Computed values

G0W0 with the Bethe-Salpeter equation (from r2SCAN) predicts that monoclinic Zn8SbO14B2H3 (space group C2) has a theoretical optical gap by G0W0 and the Bethe-Salpeter equation of 0.77 eV, an energy of the lowest direct exciton by G0W0 and the Bethe-Salpeter equation of 0.77 eV and a theoretical binding energy of the exciton that the optical gap counts of 1.66 eV.